Simulation summary

Within r2SCAN, a (112̄0)-oriented surface of NaNiO₆I (P312) (9.9 Å thick film) is found to have an E_vac − E_VBM of 7.14 eV.